Calculated properties

When amorphous TaTiB (atomic ratio Ta:Ti:B = 49:34:17) is calculated with r2SCAN (remark: a learned potential made the glass; this method failed its lab check), the total thermal conductivity (T = 100 K) is 1.78 W m⁻¹ K⁻¹, the total thermal conductivity (T = 150 K) is 2.53 W m⁻¹ K⁻¹, the total thermal conductivity (T = 200 K) is 3.27 W m⁻¹ K⁻¹, the total thermal conductivity (T = 250 K) is 4.01 W m⁻¹ K⁻¹, the total thermal conductivity (T = 400 K) is 6.25 W m⁻¹ K⁻¹ and the total thermal conductivity (T = 500 K) is 7.78 W m⁻¹ K⁻¹.
We ran r2SCAN on amorphous NiIrTa (atomic ratio Ni:Ir:Ta = 52:39:9) (remark: a learned potential made the glass; some cells are partly ordered; this method failed its lab check) and found that its total thermal conductivity (T = 100 K) is 2.85 W m⁻¹ K⁻¹, its total thermal conductivity (T = 150 K) is 4.12 W m⁻¹ K⁻¹, its total thermal conductivity (T = 200 K) is 5.37 W m⁻¹ K⁻¹, its total thermal conductivity (T = 250 K) is 6.61 W m⁻¹ K⁻¹, its total thermal conductivity (T = 400 K) is 10.4 W m⁻¹ K⁻¹ and its total thermal conductivity (T = 500 K) is 12.9 W m⁻¹ K⁻¹.
When amorphous ZrNi (atomic ratio Zr:Ni = 54:46) is calculated with r2SCAN (remark: a learned potential made the glass; this method failed its lab check), the total thermal conductivity (T = 600 K) is 9.61 W m⁻¹ K⁻¹.
We ran r2SCAN on amorphous Ni56Ta28P16 (remark: a learned potential made the glass; this method failed its lab check) and found that its total thermal conductivity (T = 100 K) is 1.65 W m⁻¹ K⁻¹, its total thermal conductivity (T = 150 K) is 2.34 W m⁻¹ K⁻¹, its total thermal conductivity (T = 200 K) is 3.00 W m⁻¹ K⁻¹, its total thermal conductivity (T = 250 K) is 3.64 W m⁻¹ K⁻¹, its total thermal conductivity (T = 400 K) is 5.59 W m⁻¹ K⁻¹ and its total thermal conductivity (T = 500 K) is 6.91 W m⁻¹ K⁻¹.
We ran r2SCAN on amorphous NbGe (atomic ratio Nb:Ge = 78:22) (remark: a learned potential made the glass; this method failed its lab check) and found that its total thermal conductivity (T = 100 K) is 2.10 W m⁻¹ K⁻¹, its total thermal conductivity (T = 150 K) is 2.97 W m⁻¹ K⁻¹, its total thermal conductivity (T = 200 K) is 3.80 W m⁻¹ K⁻¹, its total thermal conductivity (T = 250 K) is 4.62 W m⁻¹ K⁻¹, its total thermal conductivity (T = 400 K) is 7.10 W m⁻¹ K⁻¹ and its total thermal conductivity (T = 500 K) is 8.78 W m⁻¹ K⁻¹.
When amorphous TaNbPdB (atomic ratio Ta:Nb:Pd:B = 62:23:7:8) is calculated with r2SCAN (remark: a learned potential made the glass; this method failed its lab check), the total thermal conductivity (T = 600 K) is 10.8 W m⁻¹ K⁻¹.
When amorphous NiWTaB (atomic ratio Ni:W:Ta:B = 50:17:8:25) is calculated with r2SCAN (remark: a learned potential made the glass; this method failed its lab check), the total thermal conductivity (T = 100 K) is 1.91 W m⁻¹ K⁻¹, the total thermal conductivity (T = 150 K) is 2.72 W m⁻¹ K⁻¹, the total thermal conductivity (T = 200 K) is 3.49 W m⁻¹ K⁻¹, the total thermal conductivity (T = 250 K) is 4.25 W m⁻¹ K⁻¹, the total thermal conductivity (T = 400 K) is 6.48 W m⁻¹ K⁻¹ and the total thermal conductivity (T = 500 K) is 7.95 W m⁻¹ K⁻¹.
When amorphous WY (atomic ratio W:Y = 69:31) is calculated with r2SCAN (remark: a learned potential made the glass; this method failed its lab check), the total thermal conductivity (T = 100 K) is 1.82 W m⁻¹ K⁻¹, the total thermal conductivity (T = 150 K) is 2.58 W m⁻¹ K⁻¹, the total thermal conductivity (T = 200 K) is 3.30 W m⁻¹ K⁻¹, the total thermal conductivity (T = 250 K) is 4.02 W m⁻¹ K⁻¹, the total thermal conductivity (T = 400 K) is 6.16 W m⁻¹ K⁻¹ and the total thermal conductivity (T = 500 K) is 7.62 W m⁻¹ K⁻¹.
When amorphous MoSi (atomic ratio Mo:Si = 67:33) is calculated with r2SCAN (remark: a learned potential made the glass; some cells are partly ordered; this method failed its lab check), the total thermal conductivity (T = 100 K) is 2.03 W m⁻¹ K⁻¹, the total thermal conductivity (T = 150 K) is 2.89 W m⁻¹ K⁻¹, the total thermal conductivity (T = 200 K) is 3.70 W m⁻¹ K⁻¹, the total thermal conductivity (T = 250 K) is 4.50 W m⁻¹ K⁻¹, the total thermal conductivity (T = 400 K) is 6.88 W m⁻¹ K⁻¹ and the total thermal conductivity (T = 500 K) is 8.47 W m⁻¹ K⁻¹.
We ran r2SCAN on amorphous Cu3Zr (remark: a learned potential made the glass; some cells are partly ordered; this method failed its lab check) and found that its total thermal conductivity (T = 600 K) is 10.1 W m⁻¹ K⁻¹.
We ran r2SCAN on amorphous CuHf (atomic ratio Cu:Hf = 69:31) (remark: a learned potential made the glass; this method failed its lab check) and found that its total thermal conductivity (T = 100 K) is 1.89 W m⁻¹ K⁻¹, its total thermal conductivity (T = 150 K) is 2.67 W m⁻¹ K⁻¹, its total thermal conductivity (T = 200 K) is 3.41 W m⁻¹ K⁻¹, its total thermal conductivity (T = 250 K) is 4.15 W m⁻¹ K⁻¹, its total thermal conductivity (T = 400 K) is 6.40 W m⁻¹ K⁻¹ and its total thermal conductivity (T = 500 K) is 7.93 W m⁻¹ K⁻¹.
We ran r2SCAN on amorphous Ca54B24Si15Zr7 (remark: a learned potential made the glass; this method failed its lab check) and found that its total thermal conductivity (T = 600 K) is 4.75 W m⁻¹ K⁻¹.